| compound | symmetry | system | theory | remark | result |
|---|---|---|---|---|---|
| AlSiTe3 | P-31m | - | r²SCAN+rVV10 | - | calculated smallest direct gap 1.569 eV |
| chalcopyrite InAgSe<sub>2</sub> | I-42d | under biaxial strain of +1.5% in the (110) plane, other dimensions fixed | PBEsol | - | lowest optical phonon at the zone centre (negative if imaginary) 31.54 cm⁻¹ |
| TaMnIrAl | F-43m | - | LAK | - | volume 14.4 Å³ per atom |
| intermetallic FeCoNi<sub>2</sub> | P4/mmm | (001)-plane biaxial strain: +2% | MEAM (force field) | without LO-TO splitting | highest zone-center phonon frequency 290 cm⁻¹ |
| cesium silver magnesium telluride CsAgMgTe<sub>2</sub> | I-4m2 | - | r2SCAN | - | volume 34.0 Å³ per atom |
| zinc aluminum boride ZnAl<sub>2</sub>B<sub>6</sub> | P6/mmm | - | r2SCAN | - | calculated band gap 0.00 eV |
| GaAl2Te3 | C2/m | - | r²SCAN+D3(BJ) | - | mean electron effective mass 0.36 electron masses |
| sodium hexafluorobismuthate | R$\bar{3}$, No. 148 | - | PBEsol | - | lowest optical phonon at the zone centre (negative if imaginary) 72.31 cm⁻¹ |